Calculated properties

HSE06@PBE predicts that yttrium oxide chloride (space group P4/nmm, #129) has a calculated band gap E_g of 6.44 eV.